Simulation summary

compound  symmetry  case  theory  remark  result
wurtzite ZnS  P63mc  -2.4% biaxial strain in the (0001) plane  PBE  -  strain energy per atom 11.85 meV atom⁻¹; average of the two in-plane principal stresses (tension taken as positive) -3.749 GPa
titanium(IV) oxide (TiO₂)  #154  (112̄0) plane strained biaxially by +2.4%, remaining dimensions unchanged  PET-OMAD-S (machine-learned potential)  -  strain energy per atom 11.60 meV atom⁻¹; average of the two in-plane principal stresses (tension taken as positive) 3.876 GPa
Li₂MnCl₄  #69  under biaxial strain of +3% in the (001) plane  MACE-MPA-0 (machine-learned potential)  -  strain energy per atom 6.393 meV atom⁻¹; average of the two in-plane principal stresses (tension taken as positive) 1.537 GPa
InGaAs2  P3m1  +1.5% biaxial strain in the (11-20) plane  PET-MAD-S 1.6 (machine-learned potential)  -  strain energy per atom 4.293 meV atom⁻¹; average of the two in-plane principal stresses (tension taken as positive) 1.762 GPa
ordered Ga₀.₅Al₀.₅N  #156  under biaxial strain of +2.4% in the (0001) plane  PBE  -  strain energy per atom 16.55 meV atom⁻¹; average of the two in-plane principal stresses (tension taken as positive) 9.771 GPa
NiZnGa4  C2/m  -1.5% biaxial strain in the (001) plane  PBEsol  doubtful  strain energy per atom 3.434 meV atom⁻¹
WV3Si2Ge2  Pm  +3% shear strain between [010] and [100]  PET-OMAD-S (machine-learned potential)  -  strain energy per atom 0.212 meV atom⁻¹; shear stress 0.081 GPa
ZnIn2O4  Pnma  +1.2% uniaxial strain along [100]  MACE-MPA-0 (machine-learned potential)  -  strain energy per atom 0.993 meV atom⁻¹; uniaxial stress (tension positive) 1.977 GPa
Sc4InN5  C2/m  +0.8% uniaxial strain along [001]  PET-OMat-S+D3(BJ) (machine-learned potential)  -  strain energy per atom 0.811 meV atom⁻¹; uniaxial stress (tension positive) 2.781 GPa
PtPd2NiSi4  Pm  +2.25% uniaxial strain along [010], other dimensions held  MACE-MPA-0 (machine-learned potential)  -  strain energy per atom 3.593 meV atom⁻¹; uniaxial stress (tension positive) 3.511 GPa
zinc-blende GaAs  F-43m  -3% uniaxial strain along [001], other dimensions held  PBE  -  strain energy per atom 7.006 meV atom⁻¹; uniaxial stress (tension positive) -3.126 GPa
GeSi3O8  C2/m  +1% biaxial strain in the (100) plane, other dimensions held  SevenNet-0+D3(BJ) (machine-learned potential)  -  strain energy per atom 3.635 meV atom⁻¹; average of the two in-plane principal stresses (tension taken as positive) 6.893 GPa
TiHfCN  P4/mmm  -2% biaxial strain in the (001) plane  PET-MAD-S 1.6 (machine-learned potential)  -  strain energy per atom 18.16 meV atom⁻¹; average of the two in-plane principal stresses (tension taken as positive) -13.99 GPa
ordered Si₀.₅Ge₀.₅  #40  uniaxial [100] strain of +1.6%, laterally clamped  PBEsol  -  strain energy per atom 2.714 meV atom⁻¹; uniaxial stress (tension positive) 2.515 GPa
CuAu-ordered Ga2SbAs  P-4m2  +2.25% shear strain between [110] and [001]  PBEsol  -  strain energy per atom 1.687 meV atom⁻¹; shear stress 0.949 GPa
V3Al2N  P4132  +2% biaxial strain in the (001) plane  MACE-MPA-0 (machine-learned potential)  -  strain energy per atom 11.47 meV atom⁻¹; average of the two in-plane principal stresses (tension taken as positive) 7.320 GPa
ordered Zr₀.₂₅Ti₀.₇₅O₂  #6  under uniaxial strain of +1% in the [100] direction  rigid-ion Morse (force field)  -  strain energy per atom 0.080 meV atom⁻¹; uniaxial stress (tension positive) 0.269 GPa
Mo₂Ru₃Co  #8  uniaxial [010] strain of +2.4%, laterally clamped  SevenNet-l3i5 (machine-learned potential)  -  strain energy per atom 8.113 meV atom⁻¹; uniaxial stress (tension positive) 7.424 GPa
CoNiSi₄  #123  under uniaxial strain of +2% in the [001] direction  PET-OMat-S (machine-learned potential)  -  strain energy per atom 1.399 meV atom⁻¹; uniaxial stress (tension positive) 1.718 GPa
Ta₃Ga₂  #127  under biaxial strain of -1% in the (110) plane  PET-OMat-S (machine-learned potential)  -  strain energy per atom 3.642 meV atom⁻¹; average of the two in-plane principal stresses (tension taken as positive) -3.541 GPa
silicon(IV) oxide (SiO₂)  #141  under biaxial strain of +4.5% in the (100) plane  revPBE  -  strain energy per atom 43.84 meV atom⁻¹; average of the two in-plane principal stresses (tension taken as positive) 15.87 GPa
IrAsI  -  two-dimensional crystal, under an in-plane biaxial strain of +3%  PET-OMat-S (machine-learned potential)  -  strain energy per atom 16.29 meV atom⁻¹; average in-plane stress σ2D (+ tensile, − compressive) 1.887 N/m
ordered Mg₀.₅Zn₀.₅O  #8  under biaxial strain of -1% in the (001) plane  rigid-ion Morse (force field)  -  strain energy per atom 1.250 meV atom⁻¹; average of the two in-plane principal stresses (tension taken as positive) -1.687 GPa
rutile hafnium(IV) oxide  #136  under biaxial strain of -3% in the (001) plane  PBE  -  strain energy per atom 27.22 meV atom⁻¹; average of the two in-plane principal stresses (tension taken as positive) -11.45 GPa